Calculated properties

## CCO* → CO* + C* on Ru(10-15)
optB88-vdW//rev-vdW-DF2 results
remark: not checked against measurements
reaction energy for separately adsorbed reactants and products: -0.40 eV

## surface reaction SiI(CH3)3_ads → Si(CH3)3_ads + I_ads on single-crystal Mo(110)
optB88-vdW//rev-vdW-DF2 results
remark: not checked against measurements
reaction energy for separately adsorbed reactants and products: -1.68 eV